{"compound": "underdense amorphous InGaZnO₄ of density 5.24 g/cm³", "system": "H atom (neighbours Zn at 1.66 Å (which has 3 O), In at 1.97 Å (4 O); nearest O at 2.55 and 2.59 Å) at an O vacancy holding one H (charge 0; as H on metal; the missing O was bonded to 1 Ga and 2 Zn; nearest metals Ga at 1.7 Å, Zn at 1.8 Å, Zn at 1.8 Å, In at 3.1 Å and Zn at 3.5 Å)", "method": "r2SCAN", "remark": "a learned potential made the glass; it may ionize in a larger cell; this form is never the stable one in HSE06", "Ns↑ − Ns↓ in the atom's PAW sphere [electrons]": 0.026}